First-principles data

underdense amorphous InGaZnO4 of density 5.53 g/cm³, O atom (neighbours Ga at 1.82 Å (which has 4 O), Ga at 1.89 Å (3 O), In at 2.06 Å (5 O); 3.01 Å from the defect) at an O vacancy (charge 0; the missing O was bonded to 2 In, 1 Ga and 1 Zn; nearest metals Ga at 1.4 Å, Zn at 1.6 Å, In at 2.5 Å, In at 2.9 Å and Ga at 3.1 Å) / DFT (r2SCAN) (remark: such values missed their lab check; a learned potential made the glass) / ¹⁷O quadrupolar coupling constant C_Q: 5.21 MHz / asymmetry parameter η of the electric field gradient tensor: 0.38